Calculated properties

PdSr2 (space group Pnma), (001)-oriented surface, Sr-terminated, with Pd, Sr and Sr beneath by r2SCAN meta-GGA -> Sr surface-atom displacement along the outward normal, referenced to the slab center 0.33 Å
Sc6AsS4 (space group Cmcm), (001)-oriented surface, terminated by half a layer of ScAs, with Sc beneath by r2SCAN meta-GGA -> Sc surface-atom displacement along the outward normal, referenced to the slab center -0.03 Å, As surface-atom displacement along the outward normal, referenced to the slab center -0.40 Å
TiHfP (space group P-62m), (10-10)-oriented surface, Hf-terminated, with P beneath by r2SCAN meta-GGA -> Hf surface-atom displacement along the outward normal, referenced to the slab center -0.14 Å
Co2Zr2Sc3 (space group C2/m), (001)-oriented surface, Sc-terminated, with Co beneath by r2SCAN meta-GGA -> Sc surface-atom displacement along the outward normal, referenced to the slab center -0.21 Å
hexagonal-diamond germanium (space group P6_3/mmc), (10-11)-oriented surface, Ge-terminated, with Ge and Ge beneath by r2SCAN meta-GGA -> Ge surface-atom displacement along the outward normal, referenced to the slab center -0.36 Å
Sr2PO3N (space group Pnma), (010)-oriented surface, O-terminated, with Sr2PON beneath by r2SCAN meta-GGA -> O surface-atom displacement along the outward normal, referenced to the slab center -0.15 Å
WO3 (space group P21/c), (001) surface, ending in O over WO2 by r2SCAN meta-GGA -> O surface-atom displacement along the outward normal, referenced to the slab center 0.18 Å
Sc2Te (space group Pnma), (101)-oriented surface, Sc-terminated, with Sc, Te, Sc, Te and Sc beneath by r2SCAN meta-GGA -> Sc surface-atom displacement along the outward normal, referenced to the slab center -0.04 Å
ordered Hf0.25Zr0.75C (space group Pm-3m), (110)-oriented surface, terminated by half a layer of Zr2C2, with HfZrC2 beneath by r2SCAN meta-GGA -> Zr surface-atom displacement along the outward normal, referenced to the slab center -0.18 Å, C surface-atom displacement along the outward normal, referenced to the slab center -0.20 Å
In5CoY (space group P4/mmm), (112)-oriented surface, terminated by 2 In, with YCoIn beneath by r2SCAN meta-GGA -> In surface-atom displacement along the outward normal, referenced to the slab center 0.15 Å
AgAsS (space group Pnma), (010) surface, ending in half a plane of AgAsS over AgAsS by r2SCAN meta-GGA -> Ag surface-atom displacement along the outward normal, referenced to the slab center -0.99 Å, As surface-atom displacement along the outward normal, referenced to the slab center -0.33 Å, S surface-atom displacement along the outward normal, referenced to the slab center 0.08 Å
BiSr3N (space group Pm-3m), (210)-oriented surface, terminated by half a layer of SrBi, with Sr2N beneath by r2SCAN+rVV10 -> Sr surface-atom displacement along the outward normal, referenced to the slab center -0.29 Å, Bi surface-atom displacement along the outward normal, referenced to the slab center -0.22 Å
Sn7Cu2Ca6 (space group C2/m), (010)-oriented surface, Sn7Cu2Ca6-terminated, with Sn7Cu2Ca6 beneath by r2SCAN meta-GGA -> Ca surface-atom displacement along the outward normal, referenced to the slab center -0.08 Å, Cu surface-atom displacement along the outward normal, referenced to the slab center -0.25 Å
Ca2MnO4 (dicalcium manganate) (space group I4/mmm), (100)-oriented surface, Ca2MnO4-terminated, with Ca2MnO4 beneath by r2SCAN+U -> Ca surface-atom displacement along the outward normal, referenced to the slab center -0.21 Å, Mn surface-atom displacement along the outward normal, referenced to the slab center -0.10 Å
Ni5O8 (space group C2/m), (110) surface, ending in O over O and Ni by r2SCAN+U -> O surface-atom displacement along the outward normal, referenced to the slab center 0.15 Å
SnTiO3 (space group P2_1/m), (111)-oriented surface, terminated by Sn (out of SnO), with O, O, O (out of SnO) and Ti beneath by r2SCAN+rVV10 -> Sn surface-atom displacement along the outward normal, referenced to the slab center -0.23 Å
Ga2NiNd (space group Cmmm), (100)-oriented surface, Ga2NiNd-terminated, with Ga2NiNd beneath by r2SCAN meta-GGA -> Nd surface-atom displacement along the outward normal, referenced to the slab center -0.08 Å, Ni surface-atom displacement along the outward normal, referenced to the slab center -0.17 Å
Ga3SrBa (space group Cmcm), (010)-oriented surface, Ba-terminated, with Ga beneath by r2SCAN meta-GGA -> Ba surface-atom displacement along the outward normal, referenced to the slab center 0.05 Å
ordered In0.25Al0.75N (space group Cm), (010)-oriented surface, InAl3N4-terminated, with InAl3N4 beneath by r2SCAN meta-GGA -> In surface-atom displacement along the outward normal, referenced to the slab center 0.11 Å
In6S7 (space group P21/m), (10-2) surface, ending in In over 2 S by r2SCAN meta-GGA -> In surface-atom displacement along the outward normal, referenced to the slab center -0.38 Å
Al5Co6Mn (space group Cmmm), (021)-oriented surface, terminated by half a layer of Al, with Co, Al, Co, Al, Co and Mn beneath by r2SCAN meta-GGA -> Al surface-atom displacement along the outward normal, referenced to the slab center -0.15 Å
ordered Hg0.2Cd0.8O (space group I4/m), (310)-oriented surface, HgCd4O5-terminated, with HgCd4O5 beneath by r2SCAN meta-GGA -> Cd surface-atom displacement along the outward normal, referenced to the slab center 0.00 Å, Hg surface-atom displacement along the outward normal, referenced to the slab center 0.18 Å
C10H12Br4N2Pb (space group C2/m), (010)-oriented surface, terminated by half a layer of Br, with 4 H beneath by r2SCAN+rVV10 -> Br surface-atom displacement along the outward normal, referenced to the slab center -0.29 Å
Al6CoSi2 (space group P-62m), (10-10)-oriented surface, Al-terminated, with Si beneath by r2SCAN meta-GGA -> Al surface-atom displacement along the outward normal, referenced to the slab center -0.25 Å